Simulation summary

TiO$_2$ (I4$_1$/amd) (anatase structure) was studied in r²SCAN, where its Bader charge of O on the site beside 3 Ti equals -1.18 e and its Bader charge of Ti on the site beside 6 O equals 2.37 e. Within HSE06, a V_N–O pair near the HfO$_2$/GaN(0001) heterointerface (d = 1.5 Å into GaN, interface 1: Ga-polar GaN(0001)/HfO$_2$) (remark: one site in one model; a metastable level; its depth differs with its charge; this method missed its lab check) is found to have an ε(0/-1) − E$_{VBM}$, GaN of 2.84 eV. Within HSE06-D3//r2SCAN+rVV10, RuCp2 adsorbed on Si(111), with one F on each top Si atom (adsorbed without dissociation, 0.87/nm²) (remark: not checked against measurements; the gap nearly closes, so it's sensitive to the cell and method; an idealized termination) is found to have a ΔE$_{ads}$ (negative means binding) of -0.38 eV. Within r²SCAN, a pair made of a substitutional Sc impurity at the Ga site and a substitutional F impurity at the N site in GaN (total magnetization (μB): 0 for q = +2, 1 for q = +1) (remark: one charge is never the lowest (negative U); one vibration describes it poorly; such barriers missed their lab check, and real ones can be far lower) is found to have a hole capture barrier E$_b$ (classical, CCD, initial charge state q = +1) of 0.14 eV. a parallel bilayer of Sb2Te3 in AbCaB CaBcA stacking (stacking listed bottom to top, anions in uppercase) was studied in r2SCAN+rVV10 (remark: not checked against measurements), where its E$_{VBM}$ relative to the top-surface vacuum level, at k = Γ + 0.04(K − Γ) equals -4.843 eV, its layer-projected weight of the valence band maximum (VBM) on layer 1 from the bottom equals 50 %, its layer-projected weight of the valence band maximum (VBM) on layer 2 from the bottom equals 50 %, its conduction band minimum at Γ relative to the top vacuum level equals -4.241 eV, its CBM weight on layer 1 from the bottom equals 50 % and its CBM weight on layer 2 from the bottom equals 50 %. an O vacancy with added 2 F near the interface of monoclinic HfO2(001) on amorphous SiO2 (5.9 Å into the monoclinic HfO2 from interface 1) was studied in HSE06 (remark: one site in one model; its depth differs with its charge), where its net spin moment, q = -2 equals 0.00 μB. HfSi$_2$ (Cmcm) (C49 phase (c < a < b setting), (010)[100] shear, remaining stress components relaxed to zero) was studied in r²SCAN, where its shear stress (true) at 1.4% applied shear strain equals 1.66 GPa, its shear stress (true) at 3.5% applied shear strain equals 4.09 GPa, its shear stress (true) at 7% applied shear strain equals 7.89 GPa, its shear stress (true) at 10.5% applied shear strain equals 11.1 GPa, its shear stress (true) at 14% applied shear strain equals 13.6 GPa and its shear stress (true) at 17.5% applied shear strain equals 15.2 GPa. the transition state of the gas-phase ligand exchange SiH2I2 + In(CH3)3 → SiHI2CH3 + InH(CH3)2 (singlet path) was studied in ωB97X-D3(BJ), where its forming In–H bond length equals 2.01 angstrom and its Mayer bond order of the forming In-H bond equals 0.24. A Ga atom (neighbours O at 1.79, 1.89 and 1.90 Å; H at 1.53 Å; nearest metal Ga at 3.06 Å; 1.53 Å from the defect) at interstitial H (charge -1; as H on metal; nearest metals Ga at 1.5 Å, Ga at 1.9 Å, Ga at 2.8 Å, In at 3.0 Å and Ga at 3.1 Å) in amorphous In-Ga-O with In:Ga = 1:2 was studied in LAK ΔSCF on r2SCAN geometries (remark: not checked against measurements; a learned potential made the glass; usually not the lowest form at this charge; without the cell's charged background, about 0.2 eV higher per unit of positive charge), where its ΔE$_B$(Ga 2p) with respect to the pristine-film Ga average equals 0.04 eV. HF$_2$⁻-induced splitting of Si(OH)$_2$F-OSi(OH)$_3$ (SiO$_2$ model cluster) at its Si–O bond under aqueous conditions (associative alternative to the lowest reaction path identified, at 1 M etchant with 2 more explicit waters) was studied in PBE0-D3(BJ)/SMD//B3LYP-D4 (remark: this method missed its lab check), where its ΔG‡ at 25 °C (maximum rise in G from the reactants or any prior minimum) equals 51.3 kJ mol⁻¹. SiMe4 adsorbed on fluorinated rutile SnO2(110), with 4.7 terminal F and 4.7 bridging F per nm² (coverage 0.78 per nm², reacted: split into SiC2H6 (on F) and C2H6 (unbound), 2 Si-C bonds opened and 1 C-C bond formed) was studied in RPBE-D3//r2SCAN+rVV10 (remark: not checked against measurements; electrons probably enter the slab's conduction band, so it's sensitive to the cell and method; depends on the slab's thickness; other products may be lower), where its adsorption energy with surface reaction, referenced to the gas-phase molecule (exothermic negative) equals -2.83 eV. Within r2SCAN+rVV10, a free-standing (0001) film of 4 cation layers cut from hexagonal (P-3m1) La2O3 (indexed on a 3.9 × 3.9 × 6.1 Å cell, 2×2 cell, with 3 × (O replaced by 2 F) on each face per 53 Å² cell) (remark: not checked against measurements; the film left that phase as it relaxed, and what it became depends on the search; the phase may yet survive in DFT) is found to have a layer-averaged cation Bader charge (cation layer 1 from the surface, mean of top and bottom) of 2.19 e and a layer-averaged cation Bader charge (cation layer 2 from the surface, mean of top and bottom) of 2.12 e. aluminum-doped ZnSe (F-43m) with a dopant concentration of 3.4×10²⁰ atoms/cm³ (1.56% of the zinc replaced) (periodic charge-neutral doping, pristine r2SCAN lattice constants, SOC not included) was studied in TASK on r2SCAN geometries (remark: the same calculation in HSE06 missed its lab check), where its E$_F$ relative to the VB edge equals 3.550 eV, its upward shift of the absorption onset energy equals 0.819 eV, its optical effective mass of electrons m*$_{opt}$ equals 0.321 m₀ and its unscreened plasma energy ħω_p equals 1.21 eV. Ta migration by the vacancy mechanism in ScAl (Pm-3m) (on Al's site, paired with a vacancy of Al) was studied in RPBE on r2SCAN geometries (remark: not checked against measurements), where its E$_b$(solute–vacancy), with E$_b$ > 0 for attraction equals -0.12 eV. a vacuum-separated Hf$_{0.5}$Zr$_{0.5}$O$_2$ (110) slab containing 4 cation planes and constructed from the nonpolar orthorhombic structure (space group Pbcn) (hkl relative to a 5.0 Å × 5.7 Å × 5.2 Å cell, alternating Hf and Zr cation planes, each surface covered with 3 H$_2$O per 39 Å² cell) was studied in r2SCAN on r2SCAN+rVV10 geometries (remark: the same calculation in r2SCAN+rVV10 missed its lab check; it may have no barrier to the lower form; only metastable), where its surface energy σ (mean of both faces, relative to the crystal and free H2O at 0 K) equals -0.30 J/m^2 and its adsorption energy per H$_2$O relative to the bare film (negative if favorable) equals -1.511 eV. An N atom (in C6H18N3Zr; bonded to 2 C and Zr, and to Hf of the surface; one of 2 alike) of the adsorbed product of the step Zr(NMe2)4 → Zr(NMe2)3* + NMe2* on pristine monoclinic HfO$_2$($\bar{1}$11) (adsorbed at a surface density of 0.76 × 10¹⁴ per cm²) was studied in r2SCAN ΔSCF on r2SCAN+rVV10 geometries (remark: not checked against measurements; the product may have lower forms), where its N 1s XPS chemical shift referenced to nitrogen bonded to 2 C and Zr in gaseous tetrakis(dimethylamido)zirconium(IV) equals 0.45 eV, its nitrogen 1s binding-energy shift due to initial-state effects, relative to N bonded to 2 C and Zr in an isolated TDMAZr molecule equals 1.38 eV and its screening contribution to the N 1s binding-energy shift relative to N bonded to 2 C and Zr in tetrakis(dimethylamido)zirconium vapour equals -0.93 eV. Within PBEsol ΔSCF on r2SCAN+rVV10 geometries, a surface Zr atom (bonded to 6 O, and to O of the adsorbate; 1.3 Å below the adsorbate-free surface's top heavy atom) beside intact adsorbed H2O on bare monoclinic ZrO2(-111) (coverage 0.75 per nm²) (remark: its lab check passed, but had no case like this; its calibration, in a metal, may not carry over; at best metastable, as a reacted form is lower; less sure for a transition metal in a compound) is found to have a Zr 3d5/2 BE (vs. E$_{vac}$ of the adsorbate-free surface, one-point calibration to experiment) of 186.49 eV. A substitutional Ti impurity at the Ge site in α-quartz GeO$_2$ (P3$_1$21) (charge +1, spin 1/2, about C1 symmetry, nucleus: O with 1 Ge at 1.85 Å and 1 Ti at 1.99 Å, with the most spin) was studied in r2SCAN on HSE06 geometries (remark: a lower, rearranged state exists; in a test radical the isotropic part was over 25% off the all-electron value), where its ¹⁷O isotropic hyperfine coupling constant equals -86.6 MHz and its electron–nuclear dipolar coupling constant T for ¹⁷O (A∥ = A$_{iso}$ + 2T) equals -111 MHz. the second transition state in the aqueous cleavage of the Ge-Si bond of GeH2(SiH3)-SiH3 (a cluster model of SiGe) by OH⁻ (2 further explicit waters, etchant at 1 mol/L, direct path with no adduct; at this point: H transfer) was studied in B3LYP-D4/C-PCM, where its Ge–Si_LG distance (LG: leaving group) equals 4.119 angstrom and its imaginary frequency magnitude equals 1242 1/cm. Within LAK on r2SCAN geometries, zinc-doped BAs (F-43m) with a dopant concentration of 5.7×10²⁰ atoms/cm³ (1.56% of the boron replaced) (periodic charge-neutral doping, pristine r2SCAN lattice constants, SOC not included) (remark: not checked against measurements) is found to have a valence band edge shift due to doping (lowest split component) of -0.564 eV, a spectral weight (SW) of the lowest of the levels split from the top of the valence band of 18 %, a change in energy with doping of the next-to-lowest level arising from valence band edge splitting of 0.191 eV and a spectral weight (SW) of the second lowest of the levels split from the top of the valence band of 80 %. The etch step (*N)2(*NH)Ge(NH2) + HCl(g) → (*N)2(*NH)GeCl + NH3(g) (HCl replacing NH2; Ge in place of the reacting Si atom) on β-Si$_3$N$_4$(0001) (NH$_2$: 6.0 nm⁻², NH: 6.0 nm⁻²) (lateral cell size: 1.50 nm²) was studied in transition-state theory on HSE06-D3(BJ)//r2SCAN+rVV10 (remark: r2SCAN+rVV10 missed its lab check on barriers; a higher saddle may lie on the way; the saddle covers only a later part of the step), where its log10 of the rate of passage through the TS in s⁻¹ per free site from the gas-phase reactant at 1 Torr and 250 °C equals -1.7 and its log10 of the rate of passage through the TS in s⁻¹ per free site from the gas-phase reactant at 1 Torr and 600 °C equals 0.1. Within r2SCAN+rVV10, Pca2₁ HfO$_2$ with 3.12% La on cation sites and 1.56% H on anion sites (zero pressure, single Hf$_{31}$LaO$_{63}$H SQS realization, uniform (no nucleation or domain walls) switching via Pbcm with through-plane O displacement past the cations) is found to have a mean distance moved by the anions relative to the cations of 0.699 angstrom and a mean effective charge of an anion over its switching displacement of -2.01 e. Within ωB97M-V/SMD//B3LYP-D4, the H$_2$PO$_4$⁻-induced splitting of the Si–N bond of the water-solvated silicon nitride cluster Si(NHSiH$_3$)(OH)$_2$-NHSiH$_3$ (plus 3 explicit H2O, etchant conc. 1 M, proceeding associatively) (remark: this method missed its lab check; ωB97M-V's Si-N barriers are far below those from measured etch rates) is found to have a ΔG‡ at 25 °C (maximum rise in G from the reactants or any prior minimum) of 55.9 kJ mol⁻¹, a decadic logarithm of the Eyring–Polanyi rate per bond in s⁻¹ at 25 °C with etchant at 1 mol dm⁻³ of 3.0 and a decimal logarithm of the second-order Eyring rate coefficient per bond in dm³ mol⁻¹ s⁻¹ at 25 °C and infinite dilution of 3.0. the gas-phase ligand exchange Sn(CH3)4 + AlCl3 → Sn(CH3)3Cl + Al(CH3)Cl2 was studied in r2SCAN-D4//ωB97X-D3(BJ) (remark: not checked against measurements; the saddle lies below the separated products), where its Δ‡H at 298 K (singlet PES, referenced to separated reactants) equals -2.9 kJ mol⁻¹. Within ωB97M-V/SMD//B3LYP-D4, the earliest intermediate in the cleavage of the Si-Ge bond joining Si(OH)$_3$ to GeH$_3$ (a SiGe cluster model) by aqueous OH⁻ accompanied by N(CH$_3$)$_4$⁺ (3 further explicit waters, etchant at 1 mol/L, its parts already together, associative path; at this point: adduct) is found to have a Wiberg bond order (WBO) of the silicon–germanium bond to the leaving group of 0.65, an IAO charge on the central Si atom of 1.66 e and an IAO charge q(Ge) of the leaving atom of -0.08 e. O in an interstitial position in Mo$_2$C (Pbcn) (alternative low-energy configuration, O coordinated to 4 Mo and 3 C, 1.54 Å from the closest Mo site of the defect-free lattice) was studied in r²SCAN (remark: rough, from a coarse k-mesh), where its Ω$_{rel}$ equals 8.3 Å3. Within LC-ωPBE + transition-state theory with a kT/h prefactor, a near-interface Si dangling bond with three O neighbours in SiO$_2$/Si(001) (model 2) (2.6 Å into the amorphous SiO2 from interface 1, total charge 0, reaction: Si• + NH3 → Si-NH2 + H) (remark: one path at one site in one model; the bonds that change differ from those named; the released atom ends up bonded, not free; only one step of a longer route, starting from an intermediate; not checked against measurements) is found to have a zero-point-corrected log10 of the reverse reaction rate in s⁻¹ at 125 °C of -3.8 and a zero-point-corrected log10 of the reverse reaction rate in s⁻¹ at 400 °C of 3.2. Within r2SCAN-D4//ωB97X-D3(BJ), the gas-phase protolysis MoH(O)2Br + H2 → MoH2(O)2 + HBr (remark: the same calculation in ωB97M-V missed its lab check on transition metals' reaction enthalpies) is found to have a molar reaction enthalpy Δ$_r$H at T = 298 K of 153.9 kJ mol⁻¹. Within PBEsol on r2SCAN+rVV10 geometries, a short-circuited W(110)/Hf$_{0.5}$Zr$_{0.5}$O$_2$(001)/W(110) capacitor with a polar Pca2_1 film (8 cation planes thick, ordered alloy, bcc W strained to fit the film, abrupt single-domain model, polarization counted from cubic fluorite, with 1/2 O removed and 1/2 F added for each outermost cation at its top interface, polarized toward the top interface) (remark: not checked against measurements) is found to have an out-of-plane electric field E$_z$ inside the film (negative if antiparallel to P) of 1.8 MV/cm. Mn on Si's site in zinc-blende SiGe (F-43m) (an ordered alloy, charge +1, spin 1, about Td symmetry, nucleus: Ge with 4 Si at 2.40 to 2.41 Å, 6.07 Å from the atom with the most spin, mean of 12 alike) was studied in r2SCAN on HSE06 geometries (remark: may be spin-contaminated), where its Voronoi atomic spin population ρ equals -0.021 electrons. Within HSE06, chlorine substituting for oxygen in amorphous indium gallium zinc oxide (In:Ga:Zn = 2:1:2) (O site originally coordinated by Ga (1.82 Å) and three In (2.17, 2.27 and 2.31 Å)) (remark: a learned potential made the glass; not checked against measurements; one site in one model) is found to have a Fermi level, counted upwards from the conduction band minimum, at which the ion takes two electrons and parts into a neutral O vacancy and a distant ion (charge +1) of 0.62 eV. Within r²SCAN, an O atom (bonded to 1 In and 2 Ga; 2.78 Å from the defect) at interstitial H (charge +1; as a hydroxyl; nearest metals Ga at 2.4 Å, Ga at 2.5 Å, Ga at 2.5 Å, Zn at 2.6 Å and In at 3.1 Å) in non-crystalline In–Ga–Zn oxide with [In]:[Ga]:[Zn] = 1:3:2 (remark: not checked against measurements; a learned potential made the glass; without the cell's charged background, about 0.2 eV higher per unit of positive charge; with the core hole its sign may differ) is found to have an O 1s binding energy shift without final-state effects, relative to the O average in the defect-free film of -0.01 eV and an O 1s binding energy shift in the initial-state approximation, relative to the same atom without the defect of 0.28 eV.